Simulation summary

* gaseous MnCp(CO)2(N2), name: dicarbonyl(cyclopentadienyl)(dinitrogen)manganese: ωB97M-V//ωB97X-D3(BJ) Mn 3d share of the extra electron's orbital in the fragmented anion 38 %, C 2p share of the extra electron's orbital in the fragmented anion 37 %, O 2p share of the extra electron's orbital in the fragmented anion 21 %, share of the extra electron's orbital in the fragmented anion that lies outside the free atoms' occupied shells 4 %, root-mean-square radius of the extra electron's orbital in the fragmented anion 1.8 Å